First-principles data

1. strontium tungsten oxide (SrWO4) (Cmc21): HSE06 hybrid DFT theoretical minimum direct energy gap 3.895 eV
2. AlNi6Cu (P4/mmm): EAM (force field) volume per atom 11.5 Å3/atom
3. Ag2SiSe3 (Cmc21): SevenNet-l3i5 (machine-learned potential) softest optical mode frequency at q = 0 (negative if unstable) 21.39 cm^-1
4. La3Pt2NiIn3 (P-62m), (10-10) surface, 19.7 Å film: r²SCAN+rVV10 workfunction 2.86 eV